| compound | symmetry | system | theory | remark | result |
|---|---|---|---|---|---|
| tetragonal Fe2KLaO6 | P4/mmm | Zn-on-Fe substitution, 1 out of 8 | PBEsol | - | density of electronic states g(E) within roughly 0.4 eV on either side of the Fermi level 0.244 states/eV per atom; spin polarisation of the electronic states near the Fermi level -24.31 %; total magnetization of the cell 22.04 Bohr magnetons; maximum site-projected spin moment 2.510 Bohr magnetons |
| trigonal F6Rb2Rh (11-20) | P-3m1 | 5.9 Å thin film | r2SCAN | - | magnetic moment per atom 0.11 μB/atom |
| orthorhombic Ba4CuPd3 | Pmm2 | Au-on-Pd substitution (site 1 of 3), 1 out of 12 | HSE06 | - | density of electronic states g(E) within roughly 0.4 eV on either side of the Fermi level 0.435 states/eV per atom |
| tetragonal Ca2PtRh3Sn4 | P-4m2 | neutral Pt-on-Rh antisite defect (4-fold site), supercell of 30 atoms | r2SCAN | - | density of electronic states g(E) within roughly 0.4 eV on either side of the Fermi level 0.549 states/eV per atom |
| orthorhombic Al8Cu2IrRu | C222 | neutral Cu vacancy (next to 8 Al and 2 Ru), vs. pure elements, 36 atoms/cell | r²SCAN+SOC | doubtful: it includes the strain energy of another functional's geometry | E_f 1.17 eV |
| monoclinic ordered Mg0.5Cd0.5Te | Cm | - | r2SCAN | - | V/N 34.5 Å³ per atom |
| orthorhombic Bi2Ca4O2Sr | Pmm2 | - | SevenNet-0 (machine-learned potential) | - | B_0 45 GPa |
| monoclinic As3Ga7Sb4 | Cm | Si-on-Ga substitution (site 5 of 7), 1 out of 21 | PBEsol | - | computed ε(lowest unoccupied) − ε(highest occupied) 0.000 eV |
| monoclinic AsGa5InN5 | Cm | neutral N vacancy (site 4 of 5), vs. pure elements, 36 atoms/cell | PBEsol | - | E_f 1.37 eV |
| hexagonal As4Hf3Sr | P63/mmc | Zr-on-Hf substitution (site 2 of 2), 1 out of 18 | PBEsol | - | density of electronic states g(E) within roughly 0.4 eV on either side of the Fermi level 0.353 states/eV per atom |
| trigonal ordered MoS0.25Se0.5Te1.25 | P3m1 | neutral Se vacancy (site 2 of 2), supercell of 36 atoms | LDA | - | total magnetization of the cell 0.002 Bohr magnetons; maximum site-projected spin moment 0.001 Bohr magnetons |
| trigonal C3Nb2Ta4 | P3m1 | neutral B in an interstitial position, supercell of 36 atoms | r2SCAN | - | maximum displacement of a host atom from its unrelaxed position 0.119 Å |
| monoclinic Al2Ga3N2P3 (010) | Cm | 7.1 Å thin film | HSE06 | - | ionization potential (IP) 5.98 eV |
| hexagonal Al3IrTa2 (10-10) | P63/mmc | 13.3 Å thin film | HSE06 | - | computed band gap 0.00 eV |
| orthorhombic Li3O2PS2 | Fmm2 | - | DSH | - | computed band gap 5.57 eV |
| tetragonal ordered In0.25Ga0.5Al0.25As | I-42m | S-on-As substitution, 1 out of 16 | HSE06 | - | computed largest E_g near the Fermi energy 1.120 eV; computed ε(lowest unoccupied) − ε(highest occupied) 0.000 eV |
| tetragonal Al5Co4Rh | P4/mmm | - | PET-OMat-S (machine-learned potential) | - | VRH shear modulus G 98.77 GPa; Young's modulus E in the Hill approximation 249.9 GPa; elastic stiffness c11 259.4 GPa; elastic stiffness c12 139.5 GPa; elastic stiffness c13 130.3 GPa; elastic stiffness c33 276.0 GPa |
| ordered NiSe0.5S1.5 | - | neutral S vacancy in a sheet, vs. pure elements, 36 atoms/cell | r2SCAN | - | E_f 0.93 eV |
| ScTi3In3 | P63/m | (0001) surface, 11.7 Å film | HISS | - | computed band gap 0.00 eV |
| monoclinic Al3Ga3N7Sc | Cm | neutral H in an interstitial position, vs. pure elements, 42 atoms/cell | HSE06 | doubtful: it includes the strain energy of another functional's geometry | E_f 2.63 eV |
| cubic ordered ScHf0.25Zr0.75IrCo | P-43m | - | r2SCAN | doubtful: it includes the strain energy of another functional's geometry | E_mix (ref. ScHfIrCo and ScZrIrCo, both F-43m) -0.309 meV per atom |
| monoclinic Nb2PdS2Se4 | C2/m | neutral S-on-Se antisite defect (next to 2 Nb and 1 Pd), supercell of 27 atoms | PBEsol | - | density of electronic states g(E) within roughly 0.4 eV on either side of the Fermi level 0.220 states/eV per atom |
| monoclinic Al7Ni5Rh2 | P2/m | neutral Al vacancy (site 4 of 4), supercell of 28 atoms | PBEsol | - | density of electronic states g(E) within roughly 0.4 eV on either side of the Fermi level 0.460 states/eV per atom |
| UCuGa | P63/mmc | - | r2SCAN | - | density of electronic states g(E) within roughly 0.2 eV on either side of the Fermi level 0.893 states/eV per atom; spin polarisation of the electronic states near the Fermi level 48.31 %; maximum site-projected spin moment 2.644 Bohr magnetons |
| monoclinic Br4HgPb2 | C2/m | - | r²SCAN+rVV10 | - | conduction-band effective mass 0.22 m_0 |
| monoclinic AsHSr | P21/m | Si-on-As substitution, 1 out of 16 | r2SCAN | - | substitution energy E_sub 2.43 eV |
| rhombohedral Ca2PRh3 | R-3m | neutral Ca vacancy, supercell of 24 atoms | HSE06 | - | density of electronic states g(E) within roughly 0.4 eV on either side of the Fermi level 0.344 states/eV per atom |
| monoclinic Hg3Se2Te | Cc | - | Stillinger-Weber (force field) | - | VRH shear modulus G 17.02 GPa; Young's modulus E in the Hill approximation 45.68 GPa; polycrystalline Poisson's ratio ν (Hill average) 0.342; longitudinal wave speed c_L in a polycrystal 2.937 km s⁻¹; aggregate shear-wave velocity V_S 1.440 km s⁻¹; θ_D from elastic constants 155.1 K |
| monoclinic ordered In0.5Al0.5S (100) | C2 | 5.0 Å thin film | PBEsol | - | average nearest-neighbor distance 2.401 Å; z_max − z_min of the slab's atomic positions 3.830 Å; shortest interatomic distance d_min 2.243 Å |
| monoclinic AcHO2 (100) | P21/m | 4.3 Å thin film | r2SCAN | - | ionization potential (IP) 4.73 eV |
| TiV2Ir | F-43m | neutral Ir vacancy, 32-atom cell, from the pure elements | r²SCAN+D3(BJ) | doubtful: the cells may be in different spin or electronic states, so their differences needn't come from the stated change | E_f 4.29 eV |
| hexagonal Pt3Zr5 | P63/mcm | Nb-on-Zr substitution (8-fold site), 1 out of 20 | r²SCAN+rVV10+SOC | - | density of electronic states g(E) within roughly 0.4 eV on either side of the Fermi level 0.871 states/eV per atom |